Computed values

Q: What does r²SCAN+rVV10 give for the band of the Si-O stretch of O bonded to Hf and Si (mixed with the Hf-O stretch of O bonded to Hf and Si; one mode per cell) at the reacting site after the step O-HfI3* + H2O → O-HfI2(OH)* + HI (earlier: HfI4 binds at O-H and loses I as HI) on hydroxylated α-cristobalite SiO2(101) (single silanols, 4.9 OH/nm²) (cell area 1.6 nm²) (remark: not checked against measurements; the product may have lower forms)?
A: The I_IR per cell (E ⊥ surface) is 400 km/mol.

Task: estimate the PBEsol result for the band of the antisymmetric deformation of CH3 bonded to C (2 modes per cell) at the reacting site after the step Si-H* + Ru(EtCp)(dmpd) → Si-Ru(EtCp)* + Hdmpd (dmpd = 2,4-dimethylpentadienyl) on H-saturated Si(100)-2×1 (two H per dimer, one on each Si) (cell area 1.2 nm²) (remark: not checked against measurements; the product may have lower forms; rough, from few k-points).
Answer: IR intensity per cell summed over both in-plane directions 18 km/mol

Q: What does r²SCAN+rVV10 give for the band of the Ga-O stretch of OH bonded to Ga (the lower in wavenumber of 2 such; one mode per cell) at the reacting site after the step O-H* + AlMe3 → O-AlMe2* + CH4 on a-InGaZnO4 terminated by OH at an areal density of 6.9 nm⁻² (cell area 1.2 nm²) (remark: not checked against measurements; one small patch, and a learned potential made the glass; the product may have lower forms)?
A: The I_IR per cell (E ⊥ surface) is 8.4 km/mol.

Q: What does r²SCAN+rVV10 give for the band of the N-H stretch of hydrogen-bonded NH2 bonded to Si (the higher in wavenumber of 2 such; one mode per cell) at the reacting site before the step N-Hf(NH2)(NMe2)2* + NH3 → N-Hf(NH2)2(NMe2)* + HNMe2 (earlier: Hf(NMe2)4 binds at N-H and loses NMe2 as HNMe2, then NH3 replaces the grafted group's NMe2 with NH2, releasing HNMe2) on β-Si3N4(0001) (NH2: 6.0 nm⁻², NH: 6.0 nm⁻²) (cell area 1.5 nm²) (remark: not checked against measurements)?
A: The I_IR per cell (E ⊥ surface) is 11 km/mol.